DFT results

We ran rev-vdW-DF2 on adsorbed H₂O₂ on bare Pt(111) (coverage 0.94 per nm², intact) (remark: at best metastable, as a reacted form is lower in r2SCAN+rVV10) and found that its shortest O(adsorbate)-Pt(surface) bond length is 2.33 Å.
We ran PBEsol on r2SCAN geometries on an extra Ru atom in amorphous TaN (relaxed from the largest voids, mean over sites) (remark: the same calculation in r2SCAN missed its lab check; a learned potential made the glass; some hops end in hardly any well; an estimate, as the glass settled further at some sites; single hops understate the barrier to diffusion) and found that its solution energy at the saddle point of the lowest-barrier hop, relative to bulk Ru is 2.24 eV.
When the reaction Co(iPr-dad)2* → Co(CH3CH(CH3)NCHCNCH(CH3)CH3)(iPr-dad)* + H* on Co/Si-terminated CoSi(100) precovered with 3.8 I per nm² (1.56 nm² cell, iPr-dad: 1,4-diisopropyl-1,4-diazabutadiene) is calculated with rev-vdW-DF2 (remark: this method missed its lab check on clean surfaces' barriers; the search may have missed a lower arrangement of the layer; any barrier to entering the layer is left out), the transition-state level on the energy profile, with the gas-phase reactant as zero is -1.46 eV.
When W in an interstitial position (Wᵢ) in gallium arsenide (net spin 2 μB at charge +2 and 1 μB at charge +1) is calculated with HISS (remark: such values missed their lab check), the luminescence band width at 0 K for capture of an electron by the defect with charge +2 is 0.12 eV and the 0 K emission peak width (FWHM) for capture of a VBM hole by the +1 charge state is 0.13 eV.
When a C atom (bonded to 3 F and C; C-F 1.33 to 1.37 Å, C-C 1.52 Å) of intact adsorbed hexafluoroacetylacetone (enol) on (001) facet of monoclinic-phase HfO₂, fluorinated to 7.6 bridging F per nm² (coverage 0.95 per nm²) is calculated with PBEsol ΔSCF on r2SCAN+rVV10 geometries (remark: its lab check passed, but had no case like this; one of several forms of this termination; the surface is metastable, as it has a lower form; at best metastable, as a reacted form is lower), the C 1s binding energy (referenced to the vacuum level of the adsorbate-free surface, calibrated to one measured line) is 297.40 eV.
When SiMe4 adsorbed on Si(100)-(2×1), with one NH2 and one H on each dimer, and every NH2 on the same side of the row (coverage 0.85 per nm², intact) is calculated with r2SCAN+rVV10, the deformation energy of the substrate is 0.03 eV, the adsorbate distortion energy is 0.01 eV, the adsorbate-surface interaction energy E_int at the adsorbed geometry is -0.41 eV and the nonlocal vdW term of the adsorption energy is -0.26 eV.
We ran rev-vdW-DF2 on the band of the Mo-O stretch of O bonded to Mo and Si (mixed with the Si-O stretch of O bonded to Mo and Si; bend of OH bonded to Si; one mode per cell) at the reacting site before the step O-MoCl4* + BEt3 → O-MoEtCl3* + BEt2Cl (earlier: MoCl5 binds at O-H and loses Cl as HCl) on (101) surface of α-cristobalite SiO₂ with 4.9 Q³ silanols/nm² (1.6 nm² cell) and found that its average bond length for the stretching mode is 1.803 Å.
When the elementary step Rh(C₂H₄)₂* + * → Rh(C₂H₄)* + C₂H₄* on Rh(100) is calculated with harmonic transition-state theory on r2SCAN+rVV10//rev-vdW-DF2 (remark: the same calculation in rev-vdW-DF2 missed its lab check on barriers), the log10(k1/s⁻¹), forward step, T = 200 °C is 10.3, the log10(k1/s⁻¹), forward step, T = 300 °C is 10.8, the log10(k1/s⁻¹), forward step, T = 400 °C is 11.2 and the log10 kb (s⁻¹ per site, unit coverages) at 300 °C is 10.8.